{"compound": "MgRuIrSn", "space_group": "F-43m", "system": "(110) surface, 4.4 Å film", "method": "DFT (PBEsol)", "computed band gap [eV]": 0.0}
{"compound": "Ga2Ti3Hf", "space_group": "Pmc2_1", "system": "(0 1 0) facet, film 8.3 angstroms in thickness", "method": "DFT (r2SCAN)", "work function Φ [eV]": 4.3}
{"compound": "CdSiP2", "space_group": "I-42d", "system": "Ti dopant on a Cd site, site fraction 1/10", "method": "DFT (r2SCAN)", "total spin moment ms of the cell [μB]": 2, "maximum spin magnetic moment on a single atom [μB]": 1.334}
{"compound": "LaNb2Al4", "space_group": "I4/mmm", "system": "(100) surface, 14.0 Å film", "method": "r2SCAN+SOC", "work function Φ [eV]": 4.3}
{"compound": "In4AgZr5", "space_group": "P4/mmm", "method": "DFT (PBEsol)", "formation energy per atom [eV/atom]": -0.3}
{"compound": "SnGeSe4", "space_group": "P2/m", "system": "nanosheet, 2 ML", "method": "DFT (LDA)", "EA [eV]": 5.7}
{"compound": "CdSnGe2O6", "space_group": "C2/c", "system": "(001) surface, 5.3 Å film", "method": "DFT (r2SCAN)", "remark": "doubtful: it includes the strain energy of another functional's geometry", "E_surf [J/m^2]": 0.4}
{"compound": "Cs2AgIrCl6", "space_group": "Fm-3m", "system": "(110) surface, 10.7 Å film", "method": "hybrid DFT (HSE06)", "EA [eV]": 4.8}
{"compound": "Al5Rh2", "space_group": "P6_3/mmc", "system": "Ag dopant on a Rh site (9-fold site), site fraction 1/8", "method": "DFT (r2SCAN)", "electronic DOS in a window of about ±0.4 eV centered on the Fermi energy [states/eV per atom]": 0.237}
{"compound": "CoRhTa4", "space_group": "P4/mcc", "system": "Cu dopant on a Co site, site fraction 1/4", "method": "PET-OMat-S (machine-learned potential)", "ΔE_sub [eV]": 1.0}
{"compound": "Ga2Al4N5As", "space_group": "Cm", "system": "neutral Al-on-Ga antisite (next to 4 N), 24-atom cell", "method": "r2SCAN+rVV10+SOC", "electronic DOS in a window of about ±0.4 eV centered on the Fermi energy [states/eV per atom]": 0.030}
{"compound": "WS2O", "space_group": "Cmme", "method": "HSE12", "remark": "doubtful: it relaxed to a cell whose proportions differ from the given one's by over 8%", "energy relative to the composition-weighted average of WO3 and WS3 in their P4/nmm forms [meV per atom]": -13.48}
{"compound": "Ga7N3Sb3As", "space_group": "P1", "method": "hybrid DFT (HSE06)", "atomic volume [Å^3/atom]": 19}
{"compound": "V2Se3", "space_group": "C2/m", "method": "rVV10", "atomic volume [Å^3/atom]": 20}
{"compound": "In3Ir2TiZr2", "space_group": "Amm2", "system": "Ta dopant on a Zr site, site fraction 1/6", "method": "r2SCAN+D3(BJ)", "electronic DOS in a window of about ±0.4 eV centered on the Fermi energy [states/eV per atom]": 0.424}
{"compound": "ZnCd4Se2Te3", "space_group": "Imm2", "method": "MACE-MPA-0 (machine-learned potential)", "incompressibility [GPa]": 39}
{"compound": "ZnIr4Nb5", "space_group": "P4/mmm", "system": "neutral Ir vacancy defect (site 2 of 2), supercell of 40 atoms", "method": "PBEsol+DMFT", "maximum dynamically screened moment of a d shell in the paramagnetic state [μB]": 0.151, "largest instantaneous d-shell magnetic moment [μB]": 1.760}
{"compound": "ZnPbTe2", "space_group": "P3m1", "method": "GW (G0W0@r2SCAN)", "computed smallest direct gap [eV]": 0.917}
{"compound": "SnRh2Y3", "space_group": "P4/mmm", "method": "PET-OMAD-S (machine-learned potential)", "atomic volume [Å^3/atom]": 21}
{"compound": "AlCoMn2", "space_group": "F-43m", "system": "Au dopant on a Co site, site fraction 1/8", "method": "PBEsol+DMFT", "maximum dynamically screened moment of a d shell in the paramagnetic state [μB]": 3.305, "largest instantaneous d-shell magnetic moment [μB]": 3.521}
{"compound": "Pt4BaSi4", "system": "slab cut parallel to the (100) plane, thickness ≈ 13 Å, indices referred to the ordered cell", "method": "HISS+SOC", "work function Φ [eV]": 4.2}
{"compound": "In2TeSe", "space_group": "P-3m1", "system": "nanosheet, 2 ML", "method": "DFT (LDA)", "effective mass of electrons [mₑ]": 0.12}
{"compound": "Ag3Mg4Ge", "space_group": "R-3m", "system": "(11-20) facet, film 4.7 angstroms in thickness", "method": "hybrid DFT (HSE06)", "electronic DOS in a window of about ±0.2 eV centered on the Fermi energy [states/eV per atom]": 0.331}
{"compound": "AgKCsSb", "space_group": "Ama2", "system": "neutral Cu interstitial defect, 32-atom cell, μi = μi(pure element)", "method": "DFT (r2SCAN)", "remark": "doubtful", "E_f [eV]": 2.0}
{"compound": "Ru2Ge3", "space_group": "P-4c2", "system": "Zn substituting for Ge (5-fold site), 1 in 24", "method": "DFT (r2SCAN)", "lattice parameter along the a axis [Å]": 5.744, "c lattice constant [Å]": 9.242, "average bond length at the dopant site (2 nearest neighbors) [Å]": 2.479, "ΔV_atom/V_atom [%]": -0.097}
{"compound": "Cu2SiS3", "space_group": "Imm2", "system": "(100) surface, 10.9 Å film", "method": "DFT (PBEsol)", "E_surf [J/m^2]": 0.3}
{"compound": "HfTi2Te6", "space_group": "P-31m", "method": "PET-OMat-S (machine-learned potential)", "remark": "doubtful: it includes the strain energy of another functional's geometry", "formation energy per atom [eV/atom]": -0.7}
{"compound": "Sr2Pd4Zn3In", "space_group": "P-4m2", "system": "neutral Zn vacancy (5-fold site), 30-atom cell, from the pure elements", "method": "DFT (PBEsol)", "E_f [eV]": 1.4}
{"compound": "Nb3Ta4", "space_group": "R-3m", "method": "DFT (r2SCAN)", "lattice parameter along the a axis [Å]": 4.676, "c lattice constant [Å]": 19.99, "mass per unit volume [g/cm³]": 13.19, "average nearest-neighbor distance [Å]": 2.836, "separation of the closest pair of atoms [Å]": 2.816}
{"compound": "Mn6Co5Pt", "space_group": "Immm", "system": "(001) surface, 18.2 Å film", "method": "HISS", "remark": "doubtful: the cells may be in different spin or electronic states, so their differences needn't come from the stated change", "work function Φ [eV]": 4.1}
{"compound": "AlNi3Nb2", "space_group": "P6_3/mmc", "method": "MACE-MPA-0 (machine-learned potential)", "G_Hill [GPa]": 74.24, "Young's modulus (Voigt–Reuss–Hill average) [GPa]": 195.1, "C11 [GPa]": 289.7, "C12 [GPa]": 101.0, "C13 [GPa]": 130.0, "C33 [GPa]": 271.6}
{"compound": "Ni2Co3Si5", "space_group": "P4/mmm", "method": "DFT (r2SCAN)", "atomic volume [Å^3/atom]": 11}